cubic Fr2NaTlCl6 in #225
functional: DFT (r2SCAN)
lattice parameter a: 10.76 Å

orthorhombic ScAuO3 in #65, Pb at the Au position (site 2 of 2), 1 in 6
functional: DFT (r2SCAN)
lattice parameter a: 8.116 Å
b: 10.24 Å
unit cell dimension c: 3.168 Å
mean dopant-site bond length (CN = 4): 2.074 Å
atomic volume change ΔΩ/Ω0: 2.389 %

Rb2LiAsO4 in P21, Cs substituting for Rb (7-fold site), 1 in 8
functional: hybrid DFT (HSE06)
lattice parameter a: 5.842 Å
b: 7.962 Å
unit cell dimension c: 6.642 Å
mean dopant-site bond length (CN = 7): 3.097 Å
atomic volume change ΔΩ/Ω0: 1.636 %

trigonal Ba3Sr3AgZn2 in #157
functional: DFT-PBEsol
lattice parameter a: 8.665 Å
unit cell dimension c: 5.223 Å